First-principles data

crystal, symmetry, functional, result
Tl₂ZrBr₅F, I4mm, r²SCAN+rVV10, principal component of the electric field gradient at the thallium site 3.26 ×10²¹ V/m²; EFG asymmetry parameter η at the Tl site 0.04; principal component of the electric field gradient at the zirconium site -11.8 ×10²¹ V/m²; EFG asymmetry parameter η at the Zr site 0.00; magnitude of the Zr quadrupole coupling constant 50.3 MHz; highest NQR transition frequency for Zr 15.1 MHz
lithium neodymium tetraphosphate (LiNdP₄O₁₂), C2/c, r²SCAN, average Li Bader charge 0.91 e; average Nd Bader charge 2.41 e; average P Bader charge 3.89 e; average O Bader charge -1.57 e